Computed values

GaInSe₃ in No. 9 by hybrid DFT (HSE06) => maximum phonon frequency at Γ (simulation cell) 281.4 cm^-1
NiFe₂Ti₃ in No. 123 by PET-OMat-S (machine-learned potential) => maximum phonon frequency at Γ (simulation cell) 311.5 cm^-1
Ag₂BaSiSeS₃ in No. 8 by hybrid DFT (HSE06) => maximum phonon frequency at Γ (simulation cell) 522.3 cm^-1, ΔH_mix relative to BaAg₂SiSe₄ (I4̄2m) and BaAg₂SiS₄ (I4̄2m) 3.787 meV atom⁻¹
SrSn2Se3 in Immm by DFT (r2SCAN) => maximum phonon frequency at Γ (simulation cell) 172.6 cm^-1
LiO in No. 71 by DFT-PBEsol => maximum phonon frequency at Γ (simulation cell) 911.1 cm^-1
TaCuO₃ in No. 12 by hybrid DFT (HSE06) => maximum phonon frequency at Γ (simulation cell) 948.9 cm^-1
NiPt₂Fe₃ in No. 123 by EAM (force field) => maximum phonon frequency at Γ (simulation cell) 294.1 cm^-1
Ga₃Ir₃Ti₂HfMg₃ in No. 44 by hybrid DFT (HSE06) => maximum phonon frequency at Γ (simulation cell) 375.0 cm^-1, ΔH_mix relative to MgTiIrGa (F4̄3m) and MgHfIrGa (F4̄3m) 1.406 meV atom⁻¹